DFT results

Y8Ag2Ga, (100)-oriented slab, thickness ≈ 8 Å, indices referred to the ordered cell / WC / density of states within about 0.2 eV of the Fermi level: 1.278 states/eV per atom
Cd3STe2 (Imm2), (100) surface, 11.1 Å film / SCAN (remark: doubtful: it includes the strain energy of another functional's geometry) / surface energy: 0.30 J/m²
ordered Hf0.6Zr0.4S1.6Te0.4 (P-3m1, no. 164), neutral zirconium antisite on the hafnium site (site 2 of 2), 45-atom supercell, referenced to the pure elements / r2SCAN+D3(BJ) / formation energy: -0.01 eV
LaPt (Fm-3m, no. 225), (110) surface, slab thickness = 12.6 Å / DFT-r2SCAN / mean distance to the nearest neighbour: 2.906 Å / distance between the film's outermost nuclei: 10.64 Å / shortest distance between two atoms: 2.854 Å